According to r2SCAN+rVV10, monoclinic VMo₂Te₆ in C2/m, no. 12 has a magnitude of the V spin magnetic moment with spin-orbit coupling of 1.89 Bohr magnetons.
According to DFT (r2SCAN), monoclinic Fe₄Pd₃Pt₂ in C2/m, no. 12 has a magnitude of the Fe spin magnetic moment with spin-orbit coupling of 3.30 Bohr magnetons, a magnitude of the Pd spin magnetic moment with spin-orbit coupling of 0.32 Bohr magnetons, a magnitude of the Pt spin magnetic moment with spin-orbit coupling of 0.41 Bohr magnetons and a total ms (with SOC) of 14.39 μB per formula unit.
At the r2SCAN+U level, monoclinic Ag₃PuI₂F₆ in C2/m, no. 12 shows a magnitude of the Pu spin magnetic moment with spin-orbit coupling of 2.61 Bohr magnetons and a total ms (with SOC) of 2.85 μB per formula unit.
According to DFT (r2SCAN), tetragonal Ce₅Sn₃ in I4/mcm, no. 140 has a magnitude of the Ce spin magnetic moment with spin-orbit coupling of 1.34 Bohr magnetons and a total ms (with SOC) of 8.78 μB per formula unit.
According to r2SCAN+U, trigonal SrCoIrO₆ in P312, no. 149 has a magnitude of the Ir spin magnetic moment with spin-orbit coupling of 0.60 Bohr magnetons.
According to r2SCAN+rVV10, monoclinic K₃Np₂PuTe₆ in C2/m, no. 12 has a magnitude of the Np spin magnetic moment with spin-orbit coupling of 3.71 Bohr magnetons, a magnitude of the Pu spin magnetic moment with spin-orbit coupling of 4.83 Bohr magnetons and a total ms (with SOC) of 12.63 μB per formula unit.
At the DFT (r2SCAN) level, hexagonal VWPt₆ in P6̄m2, no. 187 shows a magnitude of the V spin magnetic moment with spin-orbit coupling of 1.49 Bohr magnetons.
According to DFT (r2SCAN), rhombohedral ytterbium aluminium borate (YbAl₃(BO₃)₄) in R32, no. 155 has a magnitude of the Yb spin magnetic moment with spin-orbit coupling of 0.86 Bohr magnetons and a total ms (with SOC) of 0.91 μB per formula unit.